Calculated properties

* Hf3Cu2AgS8 (R-3m): r2SCAN+SOC energy of formation -1.23 eV/atom
* CoAg2Cu3Sn6 (P3m1): r2SCAN meta-GGA energy of formation 0.06 eV/atom
* EuAgAl3 (I4mm): HSE06 hybrid DFT energy of formation -0.32 eV/atom
* Sc3In3WO12 (R3): DFT-LDA (remark: doubtful: it includes the strain energy of another functional's geometry) energy of formation -2.90 eV/atom
* MgNi2O3 (C2/m): r2SCAN meta-GGA (remark: doubtful: two programs disagree under PBEsol) energy of formation -1.79 eV/atom
* BaRhO6Br (P312): DFT (PBEsol) (remark: doubtful: two programs disagree under PBEsol) energy of formation -0.88 eV/atom
* Cd5Pb2S6Se (R3m): DFT-LDA energy of formation -0.60 eV/atom
* Ni9ZnBi2 (P4/mmm): SevenNet-0 (machine-learned potential) energy of formation 0.05 eV/atom
* ordered LaZn1.5Hg2.5 (C2): optB88-vdW (remark: doubtful: it includes the strain energy of another functional's geometry) energy of formation -0.37 eV/atom
* PdRu6Sn4 (P3m1): GAM (remark: doubtful: it includes the strain energy of another functional's geometry) energy of formation -0.02 eV/atom
* CdSbAs (P3m1): RPA@r2SCAN (remark: doubtful: it includes the strain energy of another functional's geometry) energy of formation 0.08 eV/atom
* Sr2CuSb2O8 (C2/m): DFT (PBEsol) energy of formation -1.70 eV/atom